First-principles data

1. hexagonal GaN, Ga vacancy neighboring Ga-site In, charge -1, spin 1, about Cs symmetry, nucleus: Ga with 4 N at 1.92 to 1.95 Å, 1.92 Å from the atom with the most spin, mean of 2 alike: DFT-HSE06 (remark: the isotropic part lacks core polarization) ⁶⁹Ga isotropic hyperfine coupling -51.2 MHz, anisotropic part (A∥ − a_iso)/2 of the ⁶⁹Ga hyperfine interaction 0.52 MHz
2. beta-Ga2O3 (space group C2/m), Ca on Ga's site next to a vacancy of O, charge +3, spin 1, on the Ga site with 4 O at a mean 1.84 Å and the O site with 3 Ga at a mean 1.91 Å, about C1 symmetry, nucleus: Ga with 6 O at 1.92 to 2.07 Å, 2.07 Å from the atom with the most spin, mean of 2 alike: r2SCAN on HSE06 geometries (remark: the isotropic part lacks core polarization; in a test radical the isotropic part was over 25% off the all-electron value) ⁶⁹Ga isotropic hyperfine coupling -24.5 MHz, anisotropic part (A∥ − a_iso)/2 of the ⁶⁹Ga hyperfine interaction -0.31 MHz